Calculated properties

[r2SCAN] Heusler InAg2Gd: formation energy = -0.38 eV/atom